Simulation summary

gaseous HfF2(NMe2) (name: (dimethylamido)difluorohafnium) was studied in G0W0@ωB97X-D3(BJ)//ωB97X-D3(BJ) (remark: not checked against measurements), where its vertical ionization energy from occupied level 1 (counted from the HOMO, degenerate levels as one) equals 7.0 eV, its vertical ionization energy from occupied level 2 (counted from the HOMO, degenerate levels as one) equals 9.2 eV, its vertical ionization energy from occupied level 3 (counted from the HOMO, degenerate levels as one) equals 11.9 eV, its vertical ionization energy from occupied level 4 (counted from the HOMO, degenerate levels as one) equals 13.6 eV, its vertical ionization energy from occupied level 5 (counted from the HOMO, degenerate levels as one) equals 14.3 eV and its vertical ionization energy from occupied level 6 (counted from the HOMO, degenerate levels as one) equals 14.4 eV.